DFT results

Calculations on CaPbHfZrO6 [Cm] with r2SCAN+rVV10 (remark: doubtful: the cell and its end members may not have kept one structure) yield a ΔH_mix relative to CaPbHf₂O₆ (Imm2) and CaPbZr₂O₆ (Imm2) of 0.131 meV/atom.